Calculated properties

Within r2SCAN ΔSCF on r2SCAN+rVV10 geometries, a Hf atom (bonded to 3 N and 5 C, and to O and F of the surface) of intact adsorbed HfCp(NMe2)3 on fluorinated monoclinic HfO2(001) surface with 7.6 bridging F atoms per nm² (coverage 0.95 per nm²) (remark: its lab check passed, but had no case like this; one of several forms of this termination; the surface is metastable, as it has a lower form; its calibration, in a metal, may not carry over; less sure for a transition metal in a compound) is found to have a core-level Hf 4f7/2 binding energy (from the vacuum level of the adsorbate-free surface, calibrated to one measured line) of 22.05 eV.